Computed values

| crystal | space group | theory | minimum first-shell distance around Br [angstrom] | first-shell Br bond distance (max.) [angstrom] |
|---|---|---|---|---|
| Li3Tl2Br5 | C2/m | DFT (r2SCAN) | 2.502 | 2.847 |
| CsLiSnBr4Cl2 | C2 | hybrid DFT (HSE06) | 2.608 | 2.827 |